DFT results

At the DFT-r2SCAN level, LuCo [I41/amd] shows a maximum local magnetic moment of 1.30 Bohr magnetons, a magnetic polarization J of 0.00 T, a magnitude of the spin polarisation of the Fermi-level density of states of 0.00 % and a min(E_non-FM) − EFM of -43 meV per magnetic atom. At the DFT-r2SCAN level, AcRhO₃ [Pnma, No. 62] shows a V/N of 13.1 Å³ per atom.